DFT results

Within HSE06 on r²SCAN geometries, an O atom (bonded to 1 In, 1 Ga and 2 Zn; 3.53 Å from the defect) at interstitial H (charge -1; as a hydroxyl; nearest metals Ga at 2.4 Å, Zn at 2.4 Å, Ga at 2.5 Å, Ga at 2.5 Å and In at 2.8 Å) in amorphous phase of In-Ga-Zn-O with 1:4:1 cation stoichiometry (remark: such values missed their lab check; a learned potential made the glass; metals trap two of the electrons, and in HSE06 such forms are almost never as stable as charge +1) is found to have a ¹⁷O NMR quadrupolar coupling parameter C_Q of 4.18 MHz.
Within HSE06 on r²SCAN geometries, an O atom (bonded to 2 Ga and 1 Zn; 3.29 Å from the defect) at an O vacancy with one H 2.4 Å away (charge -1; as H on metal; the missing O was bonded to 2 Ga and 1 Zn; the metals nearest to the vacant site are Ga at 1.5 Å, Zn at 1.7 Å, Ga at 2.1 Å, Ga at 2.6 Å and Ga at 2.9 Å) in amorphous GaZnO_x (Ga/Zn = 5/1) (remark: such values missed their lab check; a learned potential made the glass; metals trap two of the electrons) is found to have a ¹⁷O NMR quadrupolar coupling parameter C_Q of 5.86 MHz.
An O atom (bonded to 2 In, 1 Ga and 1 Zn; 2.84 Å from the defect) at an O vacancy with one H 3.5 Å away (charge -1; as H on metal; the missing O was bonded to 2 In and 1 Zn; the metals nearest to the vacant site are In at 1.6 Å, Zn at 1.7 Å, Zn at 1.8 Å, In at 3.6 Å and Zn at 4.0 Å) in amorphous phase of In-Ga-Zn-O with 2:1:2 cation stoichiometry was studied in r²SCAN (remark: such values missed their lab check; a learned potential made the glass; metals trap two of the electrons, and in HSE06 such forms are almost never as stable as charge +1; the sign means little, as η is near 1), where its ¹⁷O NMR quadrupolar coupling parameter C_Q equals -2.04 MHz and its η (EFG) equals 1.
Within r²SCAN, an O atom (bonded to 4 In; 3.93 Å from the defect) at interstitial H (charge -1; as a hydroxyl; nearest metals In at 2.6 Å, In at 2.7 Å, In at 2.7 Å, In at 2.7 Å and In at 2.9 Å) in amorphous In2O3 (remark: such values missed their lab check; a learned potential made the glass; it may ionize in a larger cell; metals trap two of the electrons, and in HSE06 such forms are almost never as stable as charge +1) is found to have a ¹⁷O NMR quadrupolar coupling parameter C_Q of 2.51 MHz and a η (EFG) of 0.37.
An O atom (bonded to 4 In at 2.11 to 2.22 Å) in amorphous InGaO_x (In/Ga = 2/1) (defect-free, quenched sample 5) was studied in r²SCAN (remark: such values missed their lab check; a learned potential made the glass), where its ¹⁷O NMR quadrupolar coupling parameter C_Q equals -1.40 MHz and its η (EFG) equals 0.60.
Within LAK on r²SCAN geometries, an O atom (of a hydroxyl; neighbours In at 2.18 Å (which has 6 O), In at 2.19 Å (6 O); H at 0.970 Å; 0.97 Å from the defect) at interstitial H (charge +1; as a hydroxyl; nearest metals In at 2.7 Å, In at 2.8 Å, Zn at 2.9 Å, Zn at 2.9 Å and Ga at 3.1 Å) in amorphous phase of In-Ga-Zn-O with 1:1:2 cation stoichiometry (remark: such values missed their lab check; a learned potential made the glass) is found to have a ¹⁷O NMR quadrupolar coupling parameter C_Q of -6.71 MHz and a η (EFG) of 0.69.
Within r²SCAN, an O atom (bonded to 2 In, 1 Ga and 1 Zn at 1.89 to 2.42 Å) in amorphous In-Ga-Zn oxide (In:Ga:Zn = 10:1:1) (defect-free, quenched sample 6) (remark: such values missed their lab check; a learned potential made the glass) is found to have a ¹⁷O NMR quadrupolar coupling parameter C_Q of 4.05 MHz and a η (EFG) of 0.75.
An O atom (bonded to 1 Ga and 2 Zn; 3.21 Å from the defect) at interstitial H (charge -1; as a hydroxyl; nearest metals Zn at 2.6 Å, Ga at 2.6 Å, Zn at 2.7 Å, Zn at 2.8 Å and Ga at 2.9 Å) in amorphous GaZnO_x (Ga/Zn = 1/1) was studied in HSE06 on r²SCAN geometries (remark: such values missed their lab check; a learned potential made the glass; metals trap two of the electrons; the sign means little, as η is near 1), where its ¹⁷O NMR quadrupolar coupling parameter C_Q equals -3.93 MHz.
An O atom (bonded to 4 Zn; 3.87 Å from the defect) at interstitial H (charge -1; as a hydroxyl; nearest metals Zn at 2.4 Å, Zn at 2.5 Å, Zn at 2.5 Å, Zn at 2.8 Å and Zn at 3.1 Å) in amorphous GaZnO_x (Ga/Zn = 1/5) was studied in LAK on r²SCAN geometries (remark: such values missed their lab check; a learned potential made the glass; it may ionize in a larger cell; metals trap two of the electrons, and in HSE06 such forms are almost never as stable as charge +1), where its ¹⁷O NMR quadrupolar coupling parameter C_Q equals -1.66 MHz.
Within HSE06 on r²SCAN geometries, an O atom (bonded to 3 Ga; 3.99 Å from the defect) at an O vacancy (charge +2; the missing O was bonded to 3 Ga; nearest metals Ga at 1.9 Å, Ga at 2.1 Å, Ga at 2.4 Å, Ga at 3.1 Å and In at 3.3 Å) in amorphous In-Ga oxide (In:Ga = 1:2) (remark: such values missed their lab check; a learned potential made the glass) is found to have a ¹⁷O NMR quadrupolar coupling parameter C_Q of 6.32 MHz.
An O atom (bonded to 1 In, 1 Ga and 1 Zn; 2.98 Å from the defect) at an O vacancy holding one H (charge +1; as H on metal; the missing O was bonded to 1 Ga and 3 Zn; nearest metals Ga at 1.7 Å, Zn at 2.0 Å, Zn at 2.1 Å, Zn at 2.6 Å and Zn at 3.4 Å) in amorphous In-Ga-Zn oxide (In:Ga:Zn = 1:3:6) was studied in r²SCAN (remark: such values missed their lab check; a learned potential made the glass), where its ¹⁷O NMR quadrupolar coupling parameter C_Q equals 4.90 MHz and its η (EFG) equals 0.33.
An O atom (bonded to 2 In and 2 Zn; 2.47 Å from the defect) at an O vacancy with one H 2.0 Å away (charge -1; as H on metal; the missing O was bonded to 1 In, 1 Ga and 1 Zn; the metals nearest to the vacant site are Zn at 1.6 Å, Ga at 1.7 Å, In at 2.3 Å, Zn at 3.4 Å and In at 3.4 Å) in amorphous phase of In-Ga-Zn-O with 5:1:6 cation stoichiometry was studied in r²SCAN (remark: such values missed their lab check; a learned potential made the glass; it may ionize in a larger cell; metals trap two of the electrons, and in HSE06 such forms are almost never as stable as charge +1), where its ¹⁷O NMR quadrupolar coupling parameter C_Q equals 4.05 MHz and its η (EFG) equals 0.23.
Within r²SCAN, an O atom (bonded to 3 In; 2.82 Å from the defect) at an O vacancy (charge +2; the missing O was bonded to 3 In and 1 Zn; nearest metals In at 2.3 Å, Zn at 2.4 Å, In at 2.7 Å, In at 2.8 Å and In at 3.0 Å) in amorphous InZnO_x (In/Zn = 2/1) (remark: such values missed their lab check; a learned potential made the glass; includes a lasting rearrangement of the glass) is found to have a ¹⁷O NMR quadrupolar coupling parameter C_Q of 4.19 MHz and a η (EFG) of 0.26.
An O atom (bonded to 1 In and 2 Ga; 3.31 Å from the defect) at interstitial H (charge -1; as a hydroxyl; nearest metals Ga at 2.6 Å, Ga at 2.6 Å, Ga at 2.7 Å, Ga at 2.8 Å and Ga at 3.0 Å) in amorphous InGaO_x (In/Ga = 1/5) was studied in HSE06 on r²SCAN geometries (remark: such values missed their lab check; a learned potential made the glass; metals trap two of the electrons, and in HSE06 such forms are almost never as stable as charge +1; includes a lasting rearrangement of the glass), where its ¹⁷O NMR quadrupolar coupling parameter C_Q equals 6.22 MHz.
Within r²SCAN, an O atom (bonded to 4 Zn; 3.63 Å from the defect) at an O vacancy (charge +2; the missing O was bonded to 4 Zn; nearest metals Zn at 2.0 Å, Zn at 2.1 Å, Zn at 2.3 Å, Zn at 2.5 Å and Zn at 3.3 Å) in amorphous InZnO_x (In/Zn = 1/5) (remark: such values missed their lab check; a learned potential made the glass; includes a lasting rearrangement of the glass) is found to have a ¹⁷O NMR quadrupolar coupling parameter C_Q of -2.65 MHz and a η (EFG) of 0.59.
Within HSE06 on r²SCAN geometries, an O atom (bonded to 3 In and 1 Ga; 2.93 Å from the defect) at an O vacancy (charge +2; the missing O was bonded to 2 In and 1 Ga; nearest metals In at 2.3 Å, Ga at 2.6 Å, In at 2.8 Å, Zn at 3.0 Å and In at 3.8 Å) in amorphous phase of In-Ga-Zn-O with 4:1:1 cation stoichiometry (remark: such values missed their lab check; a learned potential made the glass) is found to have a ¹⁷O NMR quadrupolar coupling parameter C_Q of 4.29 MHz.